Calculated properties

Q: What does PBEsol on HSE06 geometries give for Co_Ga in cubic GaAs (charge -1, spin 3/2, about Td symmetry, nucleus: As with 4 Ga at 2.45 to 2.46 Å, 10.12 Å from the atom with the most spin, mean of 12 alike) (remark: the isotropic part lacks core polarization; in a test radical the isotropic part was over 25% off the all-electron value)?
A: The Fermi contact hyperfine constant of ⁷⁵As is 3.04 MHz and the b(⁷⁵As) (anisotropic hf term, A∥ = a + 2b) is 0.38 MHz.